| compound | symmetry | system | functional | remark | result |
|---|---|---|---|---|---|
| a single Pd adatom at a close-packed step of Mo(110) | - | - | DFT-PBEsol | the same calculation in r2SCAN+rVV10 missed its lab check on barriers | upper-terrace surface diffusion activation energy, hop mechanism 0.469 eV; energy barrier for hops parallel to the step, at its lower edge 0.341 eV; barrier for adatom descent by rolling over the step edge, from the upper-edge site 0.828 eV; saddle-point energy for hopping down the step relative to the terrace-diffusion saddle point 0.496 eV; descent saddle-point energy for the exchange mechanism, relative to the upper-edge adsorption site 1.048 eV; Ehrlich-Schwoebel (ES) barrier, exchange mechanism, as descent saddle minus terrace saddle 0.716 eV |
| HfC | Fm-3m | vacancy-mediated migration of Zn, substituting for Hf, as a complex with a vacant Hf site | DFT-r2SCAN | - | Bader atomic charge of zinc in the transition-state configuration 0.75 e; local magnetic moment on Zn in the transition state 0 μ_B; relaxation volume at the saddle point 6.2 Å3; shortest Zn-C interatomic distance at the saddle point 2.02 Å |